Calculated properties

Task: estimate the a mean-field microkinetic model on RPBE//rev-vdW-DF2 (worse than guessing on published processes) result for the CpNi(η³-C3H5)/SiH3Cl thermal ALD process for NiSi on Ni/Si-terminated NiSi(111) (doses: 10 Pa for 2 s then 100 Pa for 10 s, with 5 s purges) (remark: this model missed its lab check; the model has no sink for the precursor's carbon, so any that stays limits growth; no growth of NiSi; that may be false, as this functional puts deposition too far uphill).
Answer: net growth per cycle of nickel at a deposition temperature of 100 °C 0.00 atoms/nm² and net growth per cycle of silicon at a deposition temperature of 100 °C 0.00 atoms/nm²

Task: estimate the a mean-field microkinetic model on RPBE//rev-vdW-DF2 (worse than guessing on published processes) result for ABC-type thermal ALD of Ni2Si (A = Ni(CH2CHCH2)2, B = SiH4, C = H2) on the Ni-terminated δ-Ni2Si(100) surface in the b < a < c cell setting (doses: 10 Pa for 2 s then 100 Pa for 10 s then 100 Pa for 10 s, with 5 s purges) (remark: this model missed its lab check; growth from the precursor alone may be false; the precursor already loosens a ligand as it lands; the model has no sink for the precursor's carbon, so any that stays limits growth; saturation is unsure, as dense layers rebuild the surface; unlimited, CVD-like growth from an endless supply of gas, off the film's composition, with solid C favoured).
Answer: net growth per cycle of nickel at a deposition temperature of 100 °C 2.8 atoms/nm², net growth per cycle of silicon at a deposition temperature of 100 °C 5.7 atoms/nm², net growth per cycle of nickel at a deposition temperature of 200 °C 4.5 atoms/nm², net growth per cycle of silicon at a deposition temperature of 200 °C 9.1 atoms/nm², net growth per cycle of nickel at a deposition temperature of 300 °C 71000 atoms/nm² and net growth per cycle of silicon at a deposition temperature of 300 °C 87000 atoms/nm²

Task: estimate the a mean-field microkinetic model on RPBE//rev-vdW-DF2 (worse than guessing on published processes) result for thermal ALD of NiSi2 on Si-terminated NiSi2(111) from Ni(iPr-dad)2, then SiH2Cl2 (doses: 10 Pa for 2 s then 100 Pa for 10 s, with 5 s purges, iPr-dad: 1,4-diisopropyl-1,4-diazabutadiene) (remark: this model missed its lab check; growth from the precursor alone may be false; the model has no sink for the precursor's carbon, so any that stays limits growth; some by-products' volatility is assumed; saturation is unsure, as dense layers rebuild the surface; no growth of NiSi2; that may be false, as this functional puts deposition too far uphill).
Answer: net growth per cycle of nickel at a deposition temperature of 400 °C 0.00 atoms/nm² and net growth per cycle of silicon at a deposition temperature of 400 °C 0.00 atoms/nm²